Simulation summary

With DFT-r2SCAN, we obtain for neutral Cl_i in Y2PCl3 (P4/mmm) (24-atom simulation cell) a density of states within about 0.4 eV of the Fermi level of 0.109 states/eV per atom.
Calculations on TiZrCN (R3m) with DFT-r2SCAN yield a density of states within about 0.4 eV of the Fermi level of 0.286 states/eV per atom.
Calculations on C_B in YRu3B2 (P6/mmm) (dopant: C, 8.33%) with DFT-PBEsol yield a density of states within about 0.4 eV of the Fermi level of 0.638 states/eV per atom.
With DFT (LDA), we obtain for As_S in Cd3S2Se (P-3m1) (substituted fraction x = 1/8) (remark: doubtful: the average over energy may be far from the value at the Fermi level itself, and can even change the other way) a density of states within about 0.4 eV of the Fermi level of 0.297 states/eV per atom.
With DFT (LDA), we obtain for neutral V_Si (site 4 of 6) in Si6C5Ge (P1) (24-atom simulation cell) a density of states within about 0.4 eV of the Fermi level of 0.152 states/eV per atom.
Calculations on Hf_Zr in Ba2ZrTaO6 (Fm-3m) (substituted fraction x = 1/4) with DFT-PBEsol (remark: doubtful) yield a density of states within about 0.4 eV of the Fermi level of 0.179 states/eV per atom.
With LAK, we obtain for Pd_Pt (site 1 of 3) in tetragonal Pt3Al (P4/mbm) (substituted fraction x = 1/24) a density of states within about 0.4 eV of the Fermi level of 0.500 states/eV per atom.
With DFT-r2SCAN, we obtain for neutral V_Ti in ordered Zr0.5Ti0.5Si (P2_1/m) (32-atom simulation cell) a density of states within about 0.4 eV of the Fermi level of 0.414 states/eV per atom.